Computed values

Formula	Case	Functional	Remark	Result
elementary step Si2Cl6* → SiCl2SiCl3* + Cl* on Mo3Si(110) (Si termination) with PF3 pre-adsorbed at 3.0 per nm²	in-plane cell area 1.35 nm²	harmonic transition-state theory on rev-vdW-DF2	this method missed its lab check on clean surfaces' barriers; the layer rearranges into a higher form than its reference, and a lower one may exist; may be too fast, as any rise to the separated fragments isn't counted	log10 of the forward rate constant in s⁻¹ (200 °C) 7.9; log10 of the forward rate constant in s⁻¹ (300 °C) 8.5; log10 of the forward rate constant in s⁻¹ (400 °C) 9.0
reaction RuCp2* → Ru(cyclo[CCHCHCHCH])(Cp)* + H* on Ru(10-15) precovered with 8.9 CO per nm²	in-plane cell area 1.69 nm²	harmonic transition-state theory on optB88-vdW//rev-vdW-DF2	the same calculation in rev-vdW-DF2 missed its lab check on clean surfaces' barriers; an adsorbate's ring lies on the surface, and has nearly left its metal; may be too fast, as any rise to the separated fragments isn't counted	log10 of the forward rate constant in s⁻¹ (200 °C) 2.6; log10 of the forward rate constant in s⁻¹ (300 °C) 4.5; log10 of the forward rate constant in s⁻¹ (400 °C) 5.8
SiH2I2* → SiHI2* + H* on the Si-terminated tetragonal WSi2(112) surface with 6.4 CH/nm² preadsorbed	in-plane cell area 1.24 nm²	harmonic transition-state theory on optB88-vdW//rev-vdW-DF2	the same calculation in rev-vdW-DF2 missed its lab check on clean surfaces' barriers; the surface itself rearranges; the layer rearranges into a higher form than its reference, and a lower one may exist; the saddle is mainly another motion than the bond's breaking	log10 of the forward rate constant in s⁻¹ (200 °C) 5.6; log10 of the forward rate constant in s⁻¹ (300 °C) 6.7; log10 of the forward rate constant in s⁻¹ (400 °C) 7.5; log10 of the backward rate constant in s⁻¹ (300 °C, per site at unit coverages) -1.3
elementary step SiHCl3* → SiHCl2* + Cl* on the Ni/Si-terminated NiSi(111) surface precovered by 1.9 Me-amd nm⁻²	1.54 nm² cell, Me-amd: N,N'-dimethylacetamidinate	harmonic transition-state theory on optB88-vdW//rev-vdW-DF2	the same calculation in rev-vdW-DF2 missed its lab check on clean surfaces' barriers; the layer rearranges into a higher form than its reference, and a lower one may exist; the search may have missed a lower arrangement of the layer; the path may rise further; only an estimate, as no saddle converged	log10 of the forward rate constant in s⁻¹ (200 °C) 3.0; log10 of the forward rate constant in s⁻¹ (300 °C) 4.5; log10 of the forward rate constant in s⁻¹ (400 °C) 5.6; log10 of the backward rate constant in s⁻¹ (300 °C, per site at unit coverages) -5.1; log10 of the reaction probability per collision from the gas (300 °C, if the layer doesn't block it) -4.9
reaction Ni(iPr-amd)* + H* → Ni* + HiPr-amd* on Al-terminated Ni2Al3(10-11)	HiPr-amd: N,N'-diisopropylacetamidine, iPr-amd: N,N'-diisopropylacetamidinate	harmonic transition-state theory on rev-vdW-DF2	this method missed its lab check on barriers	log10 of the forward rate constant in s⁻¹ (200 °C, per site at unit coverages) -5.2; log10 of the forward rate constant in s⁻¹ (300 °C, per site at unit coverages) -2.1; log10 of the forward rate constant in s⁻¹ (400 °C, per site at unit coverages) 0.2; log10 of the backward rate constant in s⁻¹ (300 °C, per site at unit coverages) 4.4
Ir(CH2CHCH2)(CO)3* → Ir(CO)3* + CH2CHCH2* on Ir(111) precovered with 7.4 O atoms/nm²	in-plane cell area 1.61 nm²	harmonic transition-state theory on RPBE//rev-vdW-DF2	a ligand is bound by another atom than usual; an adsorbed state may be short-lived; the barrier may be far too high, as the path may not begin at the reactant's lowest pose; a lower path, on which other bonds change too, may exist; may be too fast, as any rise to the separated fragments isn't counted	log10 of the forward rate constant in s⁻¹ (200 °C) -9.7; log10 of the forward rate constant in s⁻¹ (300 °C) -5.8; log10 of the forward rate constant in s⁻¹ (400 °C) -3.2
surface step Zn(C2H5)(dmap)* → Zn(C2H5)* + dmap* on the Ni(111) surface	dmap: 1-dimethylamino-2-propoxide	harmonic transition-state theory on r2SCAN+rVV10//rev-vdW-DF2	the same calculation in rev-vdW-DF2 missed its lab check on barriers	log10 of the forward rate constant in s⁻¹ (200 °C) 10.0; log10 of the forward rate constant in s⁻¹ (300 °C) 10.5; log10 of the forward rate constant in s⁻¹ (400 °C) 10.9; log10 of the backward rate constant in s⁻¹ (300 °C, per site at unit coverages) 6.6; log10 of the reaction probability per collision from the gas (300 °C) 0.0
reaction Mo((CH3)3CN)2* → Mo((CH3)3CN)* + (CH3)3CN* on Mo/Si-terminated tetragonal MoSi2(110)	-	harmonic transition-state theory on r2SCAN+rVV10//rev-vdW-DF2	the same calculation in rev-vdW-DF2 missed its lab check on barriers	log10 of the forward rate constant in s⁻¹ (200 °C) -1.6; log10 of the forward rate constant in s⁻¹ (300 °C) 0.9; log10 of the forward rate constant in s⁻¹ (400 °C) 2.7; log10 of the backward rate constant in s⁻¹ (300 °C, per site at unit coverages) 3.5
MoO2I2* → MoO2I* + I* on Mo(321) precovered with 5.4 Al/nm²	in-plane cell area 1.11 nm²	harmonic transition-state theory on RPBE//rev-vdW-DF2	it may split as it lands; may be too fast, as any rise to the separated fragments isn't counted	log10 of the forward rate constant in s⁻¹ (200 °C) 9.3; log10 of the forward rate constant in s⁻¹ (300 °C) 9.9; log10 of the forward rate constant in s⁻¹ (400 °C) 10.3
the reaction Al(N(CH3)2)3Cl* → Al(N(CH3)2)2Cl* + N(CH3)2* on Al/Cu-terminated η2-CuAl(001) (axes b < c < a)	-	harmonic transition-state theory on rev-vdW-DF2	this method missed its lab check on barriers; DFT didn't follow the whole path	log10 of the forward rate constant in s⁻¹ (200 °C) 5.0; log10 of the forward rate constant in s⁻¹ (300 °C) 6.4; log10 of the forward rate constant in s⁻¹ (400 °C) 7.5; log10 of the backward rate constant in s⁻¹ (300 °C, per site at unit coverages) 3.1
reaction AlCpI2* → AlI2* + (Cp)* on Al/Cu-terminated θ-CuAl2(101)	-	harmonic transition-state theory on optB88-vdW//rev-vdW-DF2	the same calculation in rev-vdW-DF2 missed its lab check on barriers	log10 of the forward rate constant in s⁻¹ (200 °C) 6.4; log10 of the forward rate constant in s⁻¹ (300 °C) 7.5; log10 of the forward rate constant in s⁻¹ (400 °C) 8.2; log10 of the backward rate constant in s⁻¹ (300 °C, per site at unit coverages) 9.8; log10 of the reaction probability per collision from the gas (300 °C) 0.0
the reaction Sc(N(CH3)2)2* + H* → Sc(N(CH3)2)* + HN(CH3)2* on Sc/Si-terminated ScSi(010) (axes c < a < b)	-	harmonic transition-state theory on RPBE//rev-vdW-DF2	the saddle is only one stage's, and another may be higher; a lower minimum lies just before the saddle; DFT didn't follow the whole path	log10 of the forward rate constant in s⁻¹ (200 °C, per site at unit coverages) 0.5; log10 of the forward rate constant in s⁻¹ (300 °C, per site at unit coverages) 3.0; log10 of the forward rate constant in s⁻¹ (400 °C, per site at unit coverages) 4.8
decomposition of surface-bound SiH2Cl2 to surface-bound SiHCl2 and H on Si-terminated PtSi(011) (b < a < c) bearing an F precoverage of 5.1 per nm²	in-plane cell area 1.58 nm²	harmonic transition-state theory on RPBE//rev-vdW-DF2	the reactant is unbound in this method, so this means little	log10 of the forward rate constant in s⁻¹ (200 °C) 2.5; log10 of the forward rate constant in s⁻¹ (300 °C) 4.1; log10 of the forward rate constant in s⁻¹ (400 °C) 5.2
the reaction CH3OH* → CH3* + OH* on Rh(111) precovered with 1.9 (EtCp) per nm²	1.57 nm² cell	harmonic transition-state theory on optB88-vdW//rev-vdW-DF2	the same calculation in rev-vdW-DF2 missed its lab check on clean surfaces' barriers	log10 of the forward rate constant in s⁻¹ (200 °C) -9.2; log10 of the forward rate constant in s⁻¹ (300 °C) -5.5; log10 of the forward rate constant in s⁻¹ (400 °C) -2.8; log10 of the backward rate constant in s⁻¹ (300 °C, per site at unit coverages) -6.2; log10 of the reaction probability per collision from the gas (300 °C, if the layer doesn't block it) -15.2
the reaction Ru(EtCp)2* → Ru(EtCp)* + (EtCp)* on Al-terminated RuAl(100) precovered with 1.9 CH3CH(CH2)CH3 per nm²	1.61 nm² cell	harmonic transition-state theory on rev-vdW-DF2	this method missed its lab check on clean surfaces' barriers; the path may rise further; only an estimate, as no saddle converged; may be too fast, as any rise to the separated fragments isn't counted	log10 of the forward rate constant in s⁻¹ (200 °C) -14.2; log10 of the forward rate constant in s⁻¹ (300 °C) -9.6; log10 of the forward rate constant in s⁻¹ (400 °C) -6.4; log10 of the reaction probability per collision from the gas (300 °C, if the layer doesn't block it) -17.5
reaction NiCp(NO)* → Ni(cyclo[CCHCHCHCH])(NO)* + H* on Si-terminated NiSi2(111) precovered with 2.6 N(CH3)2 per nm²	in-plane cell area 1.15 nm²	harmonic transition-state theory on r2SCAN+rVV10//rev-vdW-DF2	the same calculation in rev-vdW-DF2 missed its lab check on clean surfaces' barriers; the barrier may be too low, as DFT didn't follow the whole path; may be too fast, as any rise to the separated fragments isn't counted	log10 of the forward rate constant in s⁻¹ (200 °C) -1.3; log10 of the forward rate constant in s⁻¹ (300 °C) 1.1; log10 of the forward rate constant in s⁻¹ (400 °C) 2.8; log10 of the reaction probability per collision from the gas (300 °C, if the layer doesn't block it) -3.5
the reaction AlCpCl* → Al(Cp)* + Cl* on Al/Rh-terminated RhAl(110)	-	harmonic transition-state theory on optB88-vdW//rev-vdW-DF2	the same calculation in rev-vdW-DF2 missed its lab check on barriers; an adsorbate's ring lies on the surface, and has nearly left its metal	log10 of the forward rate constant in s⁻¹ (200 °C) 8.9; log10 of the forward rate constant in s⁻¹ (300 °C) 9.8; log10 of the forward rate constant in s⁻¹ (400 °C) 10.5
the reaction EtCpH* → (EtCp)* + H* on Al-terminated NiAl(100)	EtCpH: 1-ethylcyclopentadiene	harmonic transition-state theory on optB88-vdW//rev-vdW-DF2	the same calculation in rev-vdW-DF2 missed its lab check on barriers	log10 of the forward rate constant in s⁻¹ (200 °C) 4.2; log10 of the forward rate constant in s⁻¹ (300 °C) 6.0; log10 of the forward rate constant in s⁻¹ (400 °C) 7.2; log10 of the backward rate constant in s⁻¹ (300 °C, per site at unit coverages) 1.9; log10 of the reaction probability per collision from the gas (300 °C) 0.0
Nb(CH3)3Cl2* → Nb(CH3)2Cl2* + CH3* on Cl-precovered, Si-terminated NbSi2(10-12) (7.8 Cl/nm²)	in-plane cell area 1.53 nm²	harmonic transition-state theory on RPBE//rev-vdW-DF2	the surface itself rearranges; an adsorbed state may be short-lived; the layer has a lower arrangement that the search missed; DFT didn't follow the whole path; may be too fast, as any rise to the separated fragments isn't counted; the reactant is unbound in this method, so this means little	log10 of the forward rate constant in s⁻¹ (200 °C) -2.1; log10 of the forward rate constant in s⁻¹ (300 °C) 0.4; log10 of the forward rate constant in s⁻¹ (400 °C) 2.2
reaction Ti(N(CH3)2)4* → Ti(CH3NCH2)(N(CH3)2)3* + H* on Si/Ti-terminated C54-TiSi2(131) (axes a < b < c)	-	harmonic transition-state theory on RPBE//rev-vdW-DF2	the reactant is unbound in this method, so this means little	log10 of the forward rate constant in s⁻¹ (200 °C) 3.4; log10 of the forward rate constant in s⁻¹ (300 °C) 5.1; log10 of the forward rate constant in s⁻¹ (400 °C) 6.3
reaction AlH2(N(CH3)2)* → AlH2* + N(CH3)2* on Al-terminated D023-ZrAl3(110)	-	harmonic transition-state theory on RPBE//rev-vdW-DF2	-	log10 of the forward rate constant in s⁻¹ (200 °C) 6.2; log10 of the forward rate constant in s⁻¹ (300 °C) 7.5; log10 of the forward rate constant in s⁻¹ (400 °C) 8.4; log10 of the backward rate constant in s⁻¹ (300 °C, per site at unit coverages) 6.9; log10 of the reaction probability per collision from the gas (300 °C) 0.0
surface dissociation step CHNHC* + * → CHNC* + H* on Co/Si-terminated CoSi2(110)	-	harmonic transition-state theory on optB88-vdW//rev-vdW-DF2	the same calculation in rev-vdW-DF2 missed its lab check on barriers	log10 of the forward rate constant in s⁻¹ (200 °C) 7.8; log10 of the forward rate constant in s⁻¹ (300 °C) 8.8; log10 of the forward rate constant in s⁻¹ (400 °C) 9.5; log10 of the backward rate constant in s⁻¹ (300 °C, per site at unit coverages) 9.8
reaction AlH(CH3)2* → AlH(CH3)* + CH3* on Al/Sc-terminated Al3Sc(111) precovered with 4.3 N(CH3)2 per nm²	in-plane cell area 1.16 nm²	harmonic transition-state theory on optB88-vdW//rev-vdW-DF2	the same calculation in rev-vdW-DF2 missed its lab check on clean surfaces' barriers; the barrier may be far too high, as the path may not begin at the reactant's lowest pose; the surface itself rearranges	log10 of the forward rate constant in s⁻¹ (200 °C) -3.5; log10 of the forward rate constant in s⁻¹ (300 °C) -0.7; log10 of the forward rate constant in s⁻¹ (400 °C) 1.3; log10 of the reaction probability per collision from the gas (300 °C, if the layer doesn't block it) -5.5
reaction AlH3(N(CH3)3)* → AlH2(N(CH3)3)* + H* on Al/Ir-terminated IrAl(110) precovered with 2.9 CH2CHCH2 per nm²	in-plane cell area 1.02 nm²	harmonic transition-state theory on optB88-vdW//rev-vdW-DF2	the same calculation in rev-vdW-DF2 missed its lab check on clean surfaces' barriers; a bond is so stretched that an adsorbate may be little more than its pieces; only an estimate, as no saddle converged; may be too fast, as any rise to the separated fragments isn't counted	log10 of the forward rate constant in s⁻¹ (200 °C) 8.2; log10 of the forward rate constant in s⁻¹ (300 °C) 9.1; log10 of the forward rate constant in s⁻¹ (400 °C) 9.7
reaction Ti(N(CH3)2)2Cl* → Ti(N(CH3)2)Cl* + N(CH3)2* on Si/Ti-terminated Ti5Si3(0001)	-	harmonic transition-state theory on optB88-vdW//rev-vdW-DF2	the same calculation in rev-vdW-DF2 missed its lab check on barriers; the program warned about an electronic state	log10 of the forward rate constant in s⁻¹ (200 °C) 7.2; log10 of the forward rate constant in s⁻¹ (300 °C) 8.2; log10 of the forward rate constant in s⁻¹ (400 °C) 9.0; log10 of the backward rate constant in s⁻¹ (300 °C, per site at unit coverages) 8.7
the reaction C2H2* → CHC* + H* on Si-terminated ZrSi2(021) (axes c < a < b)	-	harmonic transition-state theory on rev-vdW-DF2	this method missed its lab check on barriers	log10 of the forward rate constant in s⁻¹ (200 °C) 5.6; log10 of the forward rate constant in s⁻¹ (300 °C) 6.9; log10 of the forward rate constant in s⁻¹ (400 °C) 7.9; log10 of the backward rate constant in s⁻¹ (300 °C, per site at unit coverages) 7.4; log10 of the reaction probability per collision from the gas (300 °C) 0.0